We ran DFT-r2SCAN on monoclinic Pd6RuV2 (space group C2/m) and found that its V 3d orbital occupancy per atom is 3.7, its centroid of the occupied V 3d PDOS (E_F = 0) is -2.07 eV, its Ru 4d orbital occupancy per atom is 7.3, its centroid of the occupied Ru 4d PDOS (E_F = 0) is -2.78 eV, its Pd 4d orbital occupancy per atom is 9.2 and its centroid of the occupied Pd 4d PDOS (E_F = 0) is -3.23 eV.

We ran r2SCAN+U on triclinic AgCuSe2O8 (space group P-1) and found that its Ag 4d orbital occupancy per atom is 9.4, its VBM-referenced center of mass of the occupied Ag 4d partial DOS is -2.83 eV, its Cu 3d orbital occupancy per atom is 9.2, its VBM-referenced center of mass of the occupied Cu 3d partial DOS is -3.58 eV, its Se 4p orbital occupancy per atom is 1.4 and its VBM-referenced center of mass of the occupied Se 4p partial DOS is -6.24 eV.

When orthorhombic Sn2CuBa (space group Cmcm) is calculated with DFT-r2SCAN, the Ba 5p orbital occupancy per atom is 6.0, the centroid of the occupied Ba 5p PDOS (E_F = 0) is -13.55 eV, the Cu 3d orbital occupancy per atom is 9.8, the centroid of the occupied Cu 3d PDOS (E_F = 0) is -3.06 eV, the Sn 5s orbital occupancy per atom is 1.6 and the centroid of the occupied Sn 5s PDOS (E_F = 0) is -7.17 eV.

When hexagonal Cu6SrSb4 (space group P-6) is calculated with DFT-r2SCAN, the Cu 3d orbital occupancy per atom is 9.8, the centroid of the occupied Cu 3d PDOS (E_F = 0) is -3.37 eV, the Sb 5s orbital occupancy per atom is 1.8, the centroid of the occupied Sb 5s PDOS (E_F = 0) is -9.70 eV, the Sb 5p orbital occupancy per atom is 3.9 and the centroid of the occupied Sb 5p PDOS (E_F = 0) is -3.63 eV.

When La3ThN4 (space group Cmmm) is calculated with DFT-r2SCAN, the La 5d orbital occupancy per atom is 1.5, the centroid of the occupied La 5d PDOS (E_F = 0) is -2.55 eV, the La 4f orbital occupancy per atom is 0.2, the centroid of the occupied La 4f PDOS (E_F = 0) is -2.35 eV, the Th 6d orbital occupancy per atom is 1.8 and the centroid of the occupied Th 6d PDOS (E_F = 0) is -2.92 eV.

We ran r2SCAN+rVV10 on Mo3Te4Se2 (space group P3m1) and found that its Se 4p orbital occupancy per atom is 4.2 and its VBM-referenced center of mass of the occupied Se 4p partial DOS is -3.68 eV.

When orthorhombic GaCuCsF6 (space group Imma) is calculated with r2SCAN+U, the Ga 4p orbital occupancy per atom is 0.6, the VBM-referenced center of mass of the occupied Ga 4p partial DOS is -4.55 eV, the F 2p orbital occupancy per atom is 5.7 and the VBM-referenced center of mass of the occupied F 2p partial DOS is -3.01 eV.

We ran DFT-r2SCAN on tetragonal Ga5Mn2Y (space group I4/mmm) and found that its Y 4d orbital occupancy per atom is 2.5, its centroid of the occupied Y 4d PDOS (E_F = 0) is -2.60 eV, its Mn 3d orbital occupancy per atom is 5.7, its centroid of the occupied Mn 3d PDOS (E_F = 0) is -2.70 eV, its Ga 4s orbital occupancy per atom is 1.1 and its centroid of the occupied Ga 4s PDOS (E_F = 0) is -6.43 eV.

We ran DFT-r2SCAN on monoclinic AlCo2Y2 (space group C2/c) and found that its Y 4d orbital occupancy per atom is 2.1, its centroid of the occupied Y 4d PDOS (E_F = 0) is -2.03 eV, its Co 3d orbital occupancy per atom is 7.9, its centroid of the occupied Co 3d PDOS (E_F = 0) is -1.76 eV, its Al 3p orbital occupancy per atom is 2.4 and its centroid of the occupied Al 3p PDOS (E_F = 0) is -2.39 eV.

When orthorhombic Zr6C4Sb (space group Cmcm) is calculated with DFT-r2SCAN, the Zr 4d orbital occupancy per atom is 2.9, the C 2p orbital occupancy per atom is 3.3, the centroid of the occupied C 2p PDOS (E_F = 0) is -3.01 eV, the Sb 5s orbital occupancy per atom is 1.5, the centroid of the occupied Sb 5s PDOS (E_F = 0) is -10.38 eV and the Sb 5p orbital occupancy per atom is 3.7.

When RbUOS2 (space group P21/m) is calculated with r2SCAN+rVV10, the Rb 4p orbital occupancy per atom is 6.0, the VBM-referenced center of mass of the occupied Rb 4p partial DOS is -10.16 eV, the U 6d orbital occupancy per atom is 2.0, the VBM-referenced center of mass of the occupied U 6d partial DOS is -3.40 eV, the U 5f orbital occupancy per atom is 2.7 and the VBM-referenced center of mass of the occupied U 5f partial DOS is -1.44 eV.

When hexagonal Ni3Zn2O8 (space group P63mc) is calculated with r2SCAN+U, the Zn 3d orbital occupancy per atom is 9.9, the VBM-referenced center of mass of the occupied Zn 3d partial DOS is -4.79 eV, the Ni 3d orbital occupancy per atom is 8.0, the VBM-referenced center of mass of the occupied Ni 3d partial DOS is -4.23 eV, the O 2p orbital occupancy per atom is 5.0 and the VBM-referenced center of mass of the occupied O 2p partial DOS is -3.58 eV.

When rhombohedral Nb6PbCs2Br18 (space group R-3) is calculated with r2SCAN+rVV10, the Cs 5p orbital occupancy per atom is 6.0, the VBM-referenced center of mass of the occupied Cs 5p partial DOS is -8.36 eV, the Pb 6s orbital occupancy per atom is 2.0, the VBM-referenced center of mass of the occupied Pb 6s partial DOS is -7.42 eV, the Pb 6p orbital occupancy per atom is 1.4 and the Nb 4d orbital occupancy per atom is 4.0.

When monoclinic K3BS3 (space group P21/c) is calculated with r2SCAN+rVV10, the K 3p orbital occupancy per atom is 6.0, the VBM-referenced center of mass of the occupied K 3p partial DOS is -13.48 eV, the B 2p orbital occupancy per atom is 2.3, the S 3p orbital occupancy per atom is 4.9 and the VBM-referenced center of mass of the occupied S 3p partial DOS is -1.89 eV.

When cubic ZnPdNiZr (space group F-43m) is calculated with DFT-r2SCAN, the Zn 3d orbital occupancy per atom is 10 and the centroid of the occupied Zn 3d PDOS (E_F = 0) is -7.22 eV.

When monoclinic C7H4Cl2O (space group P21/c) is calculated with r2SCAN+rVV10, the C 2p orbital occupancy per atom is 2.7, the VBM-referenced center of mass of the occupied C 2p partial DOS is -4.84 eV, the H 1s orbital occupancy per atom is 0.7, the VBM-referenced center of mass of the occupied H 1s partial DOS is -5.68 eV, the O 2p orbital occupancy per atom is 4.6 and the VBM-referenced center of mass of the occupied O 2p partial DOS is -3.35 eV.